Crystal & Symmetry & System & Method & Remark & Result & experiment \\
\hline
half-Heusler hafnium nickel tin & F-43m, No. 216 & - & PW91 & - & lowest optical phonon frequency at Γ (imaginary shown as negative) 164.7 1/cm & - \\
Sr3SnTe4 & Pm-3m, No. 221 & - & PBEsol & - & B0 37 GPa & - \\
hexagonal La2O2S & P-3m1 & at 16 GPa & LDA (VWN) & doubtful & electron effective mass m* 0.90 mₑ & - \\
wurtzite germanium carbide & P6_3mc, No. 186 & at 3 GPa & TPSS & - & electron effective mass m* 0.33 mₑ & - \\
β-silicon carbide & - & -1% uniaxial deformation along [001] & GW (G₀W₀@LDA) & - & computed Eg 2.13 eV & unstrained SiC (3C, F-43m): band gap = 2.2 eV (bulk) \\
ordered Hf0.25Zr0.75C & Pm-3m, No. 221 & - & PBE & - & density of states N(E) averaged over approximately EF ± 0.4 eV 0.155 states/eV per atom; enthalpy of mixing ΔH_mix from the Fm-3m end members ZrC and HfC 1.293 meV atom⁻¹ & - \\
B2 ScCd & Pm-3m & - & PET-MAD-S 1.6 (machine-learned potential) & - & GH 35.27 GPa; Young's modulus (Voigt–Reuss–Hill average) 89.63 GPa; elastic stiffness constant C11 88.33 GPa; elastic stiffness constant C12 53.47 GPa; elastic stiffness constant C44 56.34 GPa; VRH Poisson's ratio 0.271 & - \\
Ba2AsCl & R-3m & on the lattice of Ba2PCl & PBEsol & - & electron effective mass m* 0.41 mₑ & - \\